According to HSE, a neutral manganese antisite on the titanium site in trigonal Ba3Ti2MnO9 (P-3m1, No. 164) (45 atoms/cell) (remark: doubtful: the cells may differ in a second way, such as a distortion that only some of them made, so their differences needn't come from the stated change) has a computed largest energy gap near the Fermi level of 2.423 eV and a computed highest occupied to lowest unoccupied eigenvalue gap of 2.423 eV.
At the SevenNet-0 (machine-learned potential) level, trigonal Mg4Zn3NiO8 (P3m1, No. 156) shows a B0 of 116 GPa.
At the r²SCAN level, hexagonal Ta2MoN3 (P-6m2, No. 187) shows a formation energy per atom of -0.99 eV atom⁻¹.
According to HSE12s, the (10-10) surface plane of hexagonal WRu5 (P-62m, No. 189) (slab thickness = 16.3 Å) has a work function Φ of 4.35 eV.
At the OFR2 level, a mercury atom occupying a copper lattice site (site 2 of 2) in monoclinic Cu2I3 (Cc, No. 9) (1/12 substitution) (remark: doubtful: it includes the strain energy of another functional's geometry) shows a substitution energy E_sub of -0.24 eV.
According to DFT-LDA, monoclinic Sc6Te5BrS6 (C2/m, No. 12) (close dopant pair) has an electronic DOS in a window of about ±0.4 eV centered on the Fermi energy of 0.288 states/eV per atom.
At the GGA-PBEsol level, N substituting for C (site 1 of 2) in Ti4C3Bi (P63/mmc) (16.7% N) shows an electronic DOS in a window of about ±0.4 eV centered on the Fermi energy of 0.499 states/eV per atom.
At the HSE level, a (11-20) thin film of RuCo2PtAl4 (parent-cubic {110} orientation, thickness of about 8 Å, with replacement of the outermost aluminum by silicon) (remark: doubtful) shows a work function Φ of 4.78 eV.
At the r²SCAN level, monoclinic Mg2Cd2STe3 (Pm, No. 6) shows a computed largest energy gap near the Fermi level of 1.413 eV and a computed highest occupied to lowest unoccupied eigenvalue gap of 1.413 eV.
According to HSE, alpha-cristobalite GeO2 has a computed electronic band gap of 5.40 eV. In experiments on GeO2 (rutile, P42/mnm), the band gap is 4.68 eV.
According to BEEF-vdW, the (11-20) surface plane of rhombohedral BaMoF6 (R-3m, No. 166) (slab thickness = 11.2 Å) (remark: doubtful) has a magnetic moment of 0.08 Bohr magnetons per atom.
According to r²SCAN, triclinic Ge4Se5O3 (P1, No. 1) has a conduction-band effective mass of 0.38 m_0.
According to r²SCAN+rVV10+SOC, Si substituting for Ge (site 1 of 5) in Ti4GaGe7 (C2) (1 in 28) has an electronic DOS in a window of about ±0.4 eV centered on the Fermi energy of 0.270 states/eV per atom.
At the r²SCAN+D3(BJ)+SOC level, the neutral silicon vacancy (8-fold site) in tetragonal SrRh4Si3 (P4/mmm, No. 123) (pure-element reservoirs, 32-atom supercell) (remark: doubtful: it includes the strain energy of another functional's geometry) shows a ΔEf of 5.26 eV.
At the r²SCAN level, rhombohedral Ta5Mo2 (R-3m, No. 166) shows a cell volume per atom of 17.2 Å3/atom.
At the SevenNet-l3i5 (machine-learned potential) level, trigonal SrRuOsO6 (P312, No. 149) shows a B0 of 85 GPa.
At the HSE level, rhombohedral Y2Pt6Si (R-3m, No. 166) shows an electronic DOS in a window of about ±0.2 eV centered on the Fermi energy of 0.253 states/eV per atom.
At the r²SCAN level, triclinic Pb5CdSe3Te3 (P1, No. 1) shows a unit cell dimension a of 4.430 angstrom, a unit cell dimension b of 7.712 angstrom and a c lattice constant of 11.74 angstrom.
At the HSE level, F substituting for O in Cs3PtO4 (I4/mmm) (1 in 16) (remark: doubtful: the cells may differ in a second way, such as a distortion that only some of them made, so their differences needn't come from the stated change) shows an electronic DOS in a window of about ±0.4 eV centered on the Fermi energy of 0.487 states/eV per atom.
At the GGA-PBEsol level, the (11-20) surface of TaSi2C3 (P3m1) (5.6 Å film) shows an electronic DOS in a window of about ±0.2 eV centered on the Fermi energy of 0.389 states/eV per atom.
According to r²SCAN+SOC, a gallium atom occupying a tin lattice site (site 4 of 4) in trigonal Pd3Au4AgSn8 (P-3m1, No. 164) (1/24 substitution) has an electronic DOS in a window of about ±0.4 eV centered on the Fermi energy of 0.360 states/eV per atom.
At the N12 level, the (11-20) surface plane of trigonal SrMgAg2In2 (P-3m1, No. 164) (slab thickness = 9.4 Å) (remark: doubtful) shows an electronic DOS in a window of about ±0.2 eV centered on the Fermi energy of 0.582 states/eV per atom.
According to DFT-LDA, a sulfur atom occupying a bromine lattice site in monoclinic NaHClBr (Cm, No. 8) (1/9 substitution) has a net magnetic moment of the simulation cell (spin only) of 1 Bohr magnetons and a maximum local spin moment of 0.379 Bohr magnetons.
At the BEEF-vdW level, tetragonal Mg4La5Ag (P4/mmm, No. 123) shows an electronic DOS in a window of about ±0.4 eV centered on the Fermi energy of 1.115 states/eV per atom.